First-principles data

crystal & space group & theory & D$_{calc}$ [g/cm³] & mean NN distance [Å] & unit cell dimension a [Å] & cell parameter along the c axis [Å] & average nearest-neighbor distance around S (CN = 3) [Å] \\
\hline
trigonal ordered In$_{0.75}$Ga$_{0.25}$Te$_{0.5}$S$_{0.5}$ & P3m1, No. 156 & r2SCAN+D3(BJ) & 5.122 & 2.631 & 4.027 & 16.93 & 2.524 \\